Computed values

According to DFT (PBE), the (11-20) surface plane of lutetium scandate (LuScO3) (space group P3m1) (6.9 Å thick layer) has an electron affinity (EA) of 1.57 eV. At the DFT (PBEsol) level, a nanosheet of HSi3 (fluorine replacing the outermost hydrogen) shows an electron affinity (EA) of 5.78 eV. According to PBE+D3, the (11-20) surface plane of As3GaIn4P2 (space group R3m) (4.2 Å thick layer) has an electron affinity (EA) of 3.59 eV. According to WC, a nanosheet of SSeSn (remark: doubtful) has an electron affinity (EA) of 5.17 eV. At the DFT (PBEsol) level, the (100) surface plane of HfO6Sr2Ti (space group I4/m) (5.6 Å thick layer) shows an electron affinity (EA) of 1.76 eV. At the DFT (PBEsol) level, the (100) surface of InCl (space group Cmcm) (8.6 Å film) shows an electron affinity (EA) of 3.62 eV. According to DFT (PBEsol), the (110) surface of RbKCl2 (space group P4/mmm) (9.4 Å film) has an electron affinity (EA) of 1.10 eV. At the DFT (PBE) level, the (11-20) surface plane of Al2Ga3Sb5 (space group R3m) (4.3 Å thick layer) shows an electron affinity (EA) of 3.81 eV. According to DFT (PBEsol), the (10-10) surface plane of wurtzite zinc(II) selenide (3.5 Å thick layer) has an electron affinity (EA) of 3.44 eV. As measured, ZnSe (F-43m) has an electron affinity of 4.06 eV. At the BLYP+D3 level, the (001) surface plane of CsO2Sb (space group C2/c) (4.7 Å thick layer) shows an electron affinity (EA) of 1.47 eV. At the HSE06@PBE level, the (010) surface plane of Al2As2GaP (space group Imm2) (6.0 Å thick layer) shows an electron affinity (EA) of 4.65 eV. At the HSEsol level, a nanosheet of BiSbSe2Te (space group C2/m) (2-layer slab) shows an electron affinity (EA) of 4.82 eV. At the HSE06@PBE level, a nanosheet of cadmium(II) chloride (CdCl2) (space group R-3m) (4-layer slab) shows an electron affinity (EA) of 3.99 eV. According to DFT (LDA), the (100) surface plane of alpha-cristobalite-like carbon dioxide (6.1 Å thick layer) has an electron affinity (EA) of 4.82 eV. At the r²SCAN+D3(BJ)-ATM level, the (100) surface plane of As3Ga2In (space group Imm2) (6.1 Å thick layer) shows an electron affinity (EA) of 4.58 eV. According to DFT (r2SCAN), the (010) surface of In5GaAs6 (space group Cm) (19.4 Å film) has an electron affinity (EA) of 4.50 eV. At the DFT (PBE) level, the (100) surface plane of hafnium titanate (HfTiO4) (space group Pmn21) (7.8 Å thick layer) shows an electron affinity (EA) of 3.46 eV. According to WC, the (11-20) surface plane of Ge4SSnTe4 (space group R3m) (4.2 Å thick layer) has an electron affinity (EA) of 3.88 eV. According to hybrid DFT (HSE06), a substitutional Sb atom in a sheet of phosphorus (P) (12.5% Sb-doped, at an in-plane biaxial strain of +0.8%) (remark: doubtful) has an electron affinity (EA) of 3.63 eV. According to DFT (PBEsol), the (11-20) surface of In2PAs (space group P3m1) (8.4 Å film) has an electron affinity (EA) of 3.96 eV. According to DFT (PBEsol), the (0001) surface plane of hexagonal germanium oxide (5.7 Å thick layer) has an electron affinity (EA) of 6.23 eV. According to DFT (LDA), the (010) surface plane of α-HO2Sc (6.5 Å thick layer) has an electron affinity (EA) of 2.41 eV. At the hybrid DFT (HSE06) level, the (010) surface plane of AgCo2NaO4 (space group C2/m) (5.7 Å thick layer) (remark: doubtful: the step to a band edge, which was taken from another method's bands, may not hold here) shows an electron affinity (EA) of 2.68 eV. At the DFT (PBE) level, the (010) surface of InAlGa2P4 (space group Cm) (9.9 Å film) shows an electron affinity (EA) of 3.92 eV. At the DFT (PBE) level, the (10-10) surface of wurtzite ZnS (space group P63mc) (6.6 Å film) shows an electron affinity (EA) of 3.51 eV. In experiments on ZnS (zincblende, F-43m), the electron affinity is 3.9 eV. At the DFT (LDA) level, a nanosheet of CdI2-type hafnium diselenide (2-layer slab) shows an electron affinity (EA) of 5.31 eV. According to HSE06@PBE, the (100) surface plane of rutile stannic oxide (7.2 Å thick layer) has an electron affinity (EA) of 6.37 eV. Experiment gives SnO2 (P42/mnm) an electron affinity of 4.8 eV. At the DFT (PBE) level, the (11-20) surface of La2YLuO6 (space group P3m1) (5.7 Å film) shows an electron affinity (EA) of 1.41 eV. According to DFT (r2SCAN), the (010) surface plane of CKNS (space group Pbcm) (16.4 Å thick layer) has an electron affinity (EA) of 1.56 eV. According to HSE06@PBE, the (010) surface of YIn2GaN4 (space group Cm) (3.6 Å film) has an electron affinity (EA) of 2.48 eV. At the DFT (PBEsol) level, the (110) surface of zinc-blende InSb (space group F-43m) (13.8 Å film) shows an electron affinity (EA) of 4.03 eV. Experimentally, it has an electron affinity of 4.59 eV (single crystal, (110) face, photoelectric threshold minus gap). According to PW91, the (11-20) surface of YSeH (space group P-6m2) (7.6 Å film) has an electron affinity (EA) of 3.31 eV.